Calculated properties

We ran DFT (r2SCAN) on Sc2Ru3In (space group Cmmm) and found that its crystal density is 8.621 g/cm^3, its avg. NN distance r$_{NN}$ is 2.754 Å, its length of lattice vector a is 4.447 Å, its lattice parameter b is 13.52 Å, its unit-cell edge length c is 3.254 Å and its average distance from the In site to its 8 nearest neighbors is 2.776 Å.